Calculated properties

compound  system  theory  remark  result
amorphous InGaZnO4 of low density (4.75 g/cm³)  Zn atom (neighbours O at 1.97, 2.03, 2.06 and 2.16 Å; H at 1.71 Å; nearest metal In at 2.99 Å; 1.71 Å from the defect) at interstitial H (charge -1; as H on metal; nearest metals Zn at 1.7 Å, In at 1.8 Å, Zn at 2.9 Å, In at 3.2 Å and Ga at 3.3 Å)  r2SCAN ΔSCF  not checked against measurements; a learned potential made the glass; usually not the lowest form at this charge; without the cell's charged background, about 0.2 eV higher per unit of positive charge  XPS chemical shift ΔEb of the Zn 2p level relative to its mean in the defect-free film -0.23 eV
amorphous In-Zn-O with In:Zn = 1:3  Zn atom (with a share of the trapped electrons; neighbours O at 2.00, 2.03 and 2.10 Å; nearest metal Zn at 2.52 Å; 2.41 Å from the defect) at interstitial H (charge -1; as a hydroxyl; nearest metals Zn at 2.2 Å, Zn at 2.4 Å, Zn at 2.4 Å, Zn at 2.4 Å and Zn at 2.4 Å)  r2SCAN ΔSCF  not checked against measurements; a learned potential made the glass; it may ionize in a larger cell; metals trap two of the electrons, and in HSE06 such forms are almost never as stable as charge +1; without the cell's charged background, about 0.2 eV higher per unit of positive charge  XPS chemical shift ΔEb of the Zn 2p level relative to its mean in the defect-free film -0.15 eV
amorphous oxide with a metal composition of In:Ga:Zn = 3:1:2  Zn atom (neighbours O at 1.85, 1.94, 1.99 and 2.28 Å; nearest metal Zn at 2.78 Å; 2.86 Å from the defect) at an O vacancy (charge +2; the missing O was bonded to 1 In, 1 Ga and 2 Zn; nearest metals Zn at 2.6 Å, Zn at 2.9 Å, Ga at 3.1 Å, In at 3.1 Å and In at 3.4 Å)  HSE06 ΔSCF on r2SCAN geometries  not checked against measurements; a learned potential made the glass; includes a lasting rearrangement of the glass; without the cell's charged background, about 0.2 eV higher per unit of positive charge  XPS chemical shift ΔEb of the Zn 2p level relative to its mean in the defect-free film 0.49 eV
amorphous oxide with a metal composition of In:Ga:Zn = 1:3:6  Zn atom (neighbours O at 1.91, 1.96 and 2.01 Å; H at 1.71 Å; nearest metal Zn at 2.89 Å; 1.71 Å from the defect) at interstitial H (charge -1; as H on metal; nearest metals Zn at 1.7 Å, In at 1.8 Å, In at 2.7 Å, Zn at 3.3 Å and In at 3.4 Å)  r2SCAN ΔSCF  not checked against measurements; a learned potential made the glass; usually not the lowest form at this charge; without the cell's charged background, about 0.2 eV higher per unit of positive charge  XPS chemical shift ΔEb of the Zn 2p level relative to its mean in the defect-free film -0.04 eV
amorphous In-Ga-Zn oxide (In:Ga:Zn = 1:1:2)  Zn atom (neighbours O at 2.01, 2.06, 2.06, 2.13 and 2.18 Å; nearest metal Ga at 2.99 Å), defect-free, quenched sample 3  LAK ΔSCF on r2SCAN geometries  not checked against measurements; a learned potential made the glass  XPS chemical shift ΔEb of the Zn 2p level relative to its mean in the defect-free film 0.20 eV
amorphous oxide with a metal composition of In:Ga:Zn = 1:1:4  Zn atom (with a share of the trapped electrons; neighbours O at 1.97, 2.05 and 2.07 Å; nearest metal Zn at 2.50 Å; 1.58 Å from the defect) at an O vacancy holding one H (charge -1; as H on metal; the missing O was bonded to 4 Zn; nearest metals Zn at 1.1 Å, Zn at 1.6 Å, Zn at 2.2 Å, Zn at 3.2 Å and Zn at 3.3 Å)  HSE06 ΔSCF on r2SCAN geometries  not checked against measurements; a learned potential made the glass; metals trap two of the electrons, and in HSE06 such forms are almost never as stable as charge +1; includes a lasting rearrangement of the glass; without the cell's charged background, about 0.2 eV higher per unit of positive charge  XPS chemical shift ΔEb of the Zn 2p level relative to its mean in the defect-free film 0.03 eV
amorphous oxide with a metal composition of In:Ga:Zn = 1:3:2  Zn atom (neighbours O at 1.91, 1.98 and 2.05 Å; H at 1.65 Å; nearest metal Ga at 3.03 Å; 1.65 Å from the defect) at interstitial H (charge -1; as H on metal; nearest metals Zn at 1.7 Å, Zn at 1.7 Å, Zn at 2.4 Å, Zn at 3.1 Å and In at 3.1 Å)  HSE06 ΔSCF on r2SCAN geometries  not checked against measurements; a learned potential made the glass; usually not the lowest form at this charge; without the cell's charged background, about 0.2 eV higher per unit of positive charge  XPS chemical shift ΔEb of the Zn 2p level relative to its mean in the defect-free film -0.23 eV
amorphous Ga-Zn-O with Ga:Zn = 1:2  Zn atom (neighbours O at 1.94, 1.99 and 2.01 Å; H at 1.69 Å; nearest metal Zn at 2.59 Å; 1.69 Å from the defect) at interstitial H (charge -1; as H on metal; nearest metals Zn at 1.7 Å, Zn at 1.7 Å, Zn at 2.6 Å, Ga at 2.6 Å and Zn at 3.4 Å)  LAK ΔSCF on r2SCAN geometries  not checked against measurements; a learned potential made the glass; usually not the lowest form at this charge; without the cell's charged background, about 0.2 eV higher per unit of positive charge  XPS chemical shift ΔEb of the Zn 2p level relative to its mean in the defect-free film -0.42 eV
ZnO (zinc(II) oxide)  pair made of lithium replacing zinc and sulfur replacing oxygen, charge -1, atom: Zn with 3 O at 1.97 to 1.98 Å and 1 S at 2.23 Å, 2.2 Å from the defect  r2SCAN ΔSCF  such values missed their lab check, which had only other elements  ΔBE(Zn 2p) vs. defect-free bulk -0.34 eV; initial-state term of ΔEB(Zn 2p) (defective minus perfect crystal) -0.01 eV; screening contribution to the Zn 2p binding-energy shift with respect to the pristine crystal -0.33 eV
amorphous In-Zn oxide (In:Zn = 1:5)  Zn atom (neighbours O at 1.89, 1.96 and 2.00 Å; H at 1.71 Å; nearest metal Zn at 2.77 Å; 1.71 Å from the defect) at an O vacancy holding one H (charge +1; as H on metal; the missing O was bonded to 1 In and 3 Zn; nearest metals Zn at 1.9 Å, Zn at 2.0 Å, In at 2.4 Å, Zn at 2.8 Å and Zn at 3.1 Å)  HSE06 ΔSCF on r2SCAN geometries  not checked against measurements; a learned potential made the glass; without the cell's charged background, about 0.2 eV higher per unit of positive charge  XPS chemical shift ΔEb of the Zn 2p level relative to its mean in the defect-free film 0.37 eV